First-principles data

compound  space group  theory  volume-normalized absorption cross section of a small nanosphere in water (400–700 nm) [μm²/μm³]  volume-normalized absorption cross section of a small nanosphere in water (700–1350 nm) [μm²/μm³]
GaNi6Nb  P4/mmm  r2SCAN  11  2.3
CrCuAl2  P4/mmm  r2SCAN  12  4.5
Pt4Er3  R-3  r2SCAN  16  4.7
Pd2IrRh  R3m  r2SCAN  9.2  2.1
Hf2ZnC  R-3m  r2SCAN  16  4.9
LaPd2Pt3  P6/mmm  r2SCAN  14  4.3
AlZnNiHf  F-43m  r2SCAN  13  5.3
In4Pd5Mn  P4/mmm  r2SCAN  29  4.5
Ag3InGa2  Pmmn  r2SCAN  9.2  2.8
Sn4PtNiCa2  Amm2  r2SCAN  15  6.7
InIr2Mg8  C2/m  r2SCAN  17  4.1
BaNiO3-type TiBaSe3  -  r2SCAN+rVV10  12  4.8
SrLaPdPt  Amm2  r2SCAN  17  7.7
Sn3VLa  P63/mmc  r2SCAN  11  2.3
Rh3UB  Pm-3m  r2SCAN  9.4  2.8
Sc4AuSeS2  P2/m  r2SCAN  33  8.0
ZrZn11Ga  C2/m  r2SCAN  6.9  3.6
Au3AgBa2Ge4  P-4m2  r2SCAN  22  6.8
BiRhY2  P21/m  r2SCAN+rVV10  15  4.9
Zn6AuPt2  Immm  r2SCAN  18  3.1
BiRh4Sc3  R-3m  r2SCAN  15  6.0
GaPd7P2Te2  I4/mmm  r2SCAN  16  3.0
Ga2CuSc3  P4/mmm  r2SCAN  14  4.7
Pt6SrB4  P-3m1  r2SCAN  19  8.9